Within DFT-HSE06, Pt substituting for Sn in Cu3Sn [P63/mmc] (1 in 6) is found to have a density of states within about 0.4 eV of the Fermi level of 0.242 states/eV per atom. La2Zn4Ga3Sn [P-4m2] was studied in DFT (LDA), where its density of states within about 0.4 eV of the Fermi level equals 0.269 states/eV per atom. Within DFT-PBEsol, W substituting for Sc (W(Sc)) in ScTe [P63/mmc, no. 194] (dopant: W, 6.25%) is found to have a density of states within about 0.4 eV of the Fermi level of 0.685 states/eV per atom. Ni6La8CO15 [C2/m, no. 12] was studied in OFR2, where its density of states within about 0.4 eV of the Fermi level equals 0.185 states/eV per atom, its spin polarisation near the Fermi level equals -6.61 % and its largest spin moment on one atom equals 0.703 μB. Within vdW-DF-C09, neutral antisite Ir on the Ta sublattice (Ir(Ta)) in Ga2Ir2Ta2Zr [R-3m, no. 166] (28-atom supercell) is found to have a density of states within about 0.4 eV of the Fermi level of 0.473 states/eV per atom. Within DFT-r2SCAN, Ag substituting for Cu (Ag(Cu)) in BiCuAu5 [P4/mmm, no. 123] (1 in every 4 substituted) is found to have a density of states within about 0.4 eV of the Fermi level of 0.339 states/eV per atom. Within LDA (VWN), Hf substituting for Mo (Hf(Mo)) in MoP [P3m1, no. 156] (1 in every 18 substituted) is found to have a density of states within about 0.4 eV of the Fermi level of 0.436 states/eV per atom. Within DFT-HSE06, Sc2Se [Pnma, no. 62] is found to have a density of states within about 0.4 eV of the Fermi level of 0.626 states/eV per atom. A neutral vacant vanadium site (Va(V)) in TaVO4 [I-4m2, no. 119] (30-atom supercell) was studied in DFT-r2SCAN, where its density of states within about 0.4 eV of the Fermi level equals 0.107 states/eV per atom, its spin polarisation near the Fermi level equals 99.60 %, its net spin moment of the cell equals 5 μB and its largest spin moment on one atom equals 1.064 μB. Within DFT (LDA), Pb substituting for Mg (Pb(Mg)) in RhZrMg [P4/nmm, no. 129] (1 in every 18 substituted) is found to have a density of states within about 0.4 eV of the Fermi level of 0.613 states/eV per atom. Within DFT-HSE06, Ga substituting for Al (Ga(Al)) in AlCuRh2 [P4/mmm, no. 123] (1 in every 8 substituted) is found to have a density of states within about 0.4 eV of the Fermi level of 0.591 states/eV per atom. Within DFT-PBEsol, In5NAsP2Sb [Pm] is found to have a density of states within about 0.4 eV of the Fermi level of 0.097 states/eV per atom and an energy of mixing from In5NAs3Sb and In5NP3Sb in the R3m structure of 2.123 meV/atom. Within WC, neutral antisite La on the Al sublattice (La(Al)) in Al2ZnLaSi [I4mm, no. 107] (25-atom supercell) is found to have a density of states within about 0.4 eV of the Fermi level of 0.475 states/eV per atom. Within DFT-r2SCAN, SnRh4Sc5 [P4/mmm, no. 123] is found to have a density of states within about 0.4 eV of the Fermi level of 0.403 states/eV per atom. Cl substituting for Se (Cl(Se)) (site 1 of 3) in Sn2NbS3Se3 [P3m1, no. 156] (1 in every 12 substituted) was studied in HSE06+D3(BJ) (remark: doubtful: the average over energy may be far from the value at the Fermi level itself, and can even change the other way), where its density of states within about 0.4 eV of the Fermi level equals 0.165 states/eV per atom. Within HISS, C substituting for N (C(N)) (site 4 of 8) in Mo3NbN4 [P3m1, no. 156] (dopant: C, 4.17%) is found to have a density of states within about 0.4 eV of the Fermi level of 0.254 states/eV per atom.